Simulation summary

Task: estimate the r2SCAN+rVV10 result for an isolated Ge adatom on Mg(0001).
Answer: distance to the closest Mg atom at the energetically most favorable site 2.62 angstrom, height h at the preferred adsorption site, above the top atom of the clean surface 1.73 angstrom and adatom local spin magnetic moment, magnitude, by Hirshfeld analysis at the energetically most favourable site 0.00 μ_B